According to WC, CoNi<sub>3</sub>Si<sub>4</sub>Zr<sub>4</sub> [Pm] (in the Ti<sub>4</sub>CoNi<sub>3</sub>Si<sub>4</sub> lattice) has an electronic density of states near the Fermi level (within about 0.4 eV) of 0.512 states/eV per atom.
At the DFT (LDA) level, Cl<sub>6</sub>NbTi [Fm-3m] (at p = 1 GPa) shows a calculated E<sub>gap</sub> of 0.00 eV.
According to PET-MAD-S 1.6 (machine-learned potential), cubic MoO<sub>3</sub>Pb (in the BaMoO<sub>3</sub> lattice) has a bulk modulus of 165 GPa.
At the DFT-PBEsol level, MoO<sub>12</sub>W<sub>3</sub> [Amm2] (-3% uniaxial strain parallel to [100]) shows a uniaxial tensile stress (negative in compression) of -6.559 GPa.
According to HSE06@PBE, MgCdZn2O4 [Pm] (+3.6% uniaxial strain along [010]) has a calculated E<sub>gap</sub> of 2.31 eV.
According to DFT-PBEsol, Cu<sub>5</sub>O<sub>4</sub>Tl<sub>3</sub> [C2] has a theoretical density of 7.933 g/cc, a mean NN distance of 1.997 Å, a cell length a of 6.015 Å, a b of 8.004 Å, a lattice parameter c of 8.761 Å and an angle between the a and c axes of the conventional cell of 99.10 °.
According to r2SCAN+rVV10, Al<sub>2</sub>Ru [I4/mmm] (remark: doubtful: the gap is so narrow that the bands may be crossed or inverted) has a calculated E<sub>g</sub> (direct) of 0.824 eV.
At the PW91 level, HgS<sub>4</sub>SiZn [I-4] shows an E<sub>form</sub> of -0.58 eV/atom.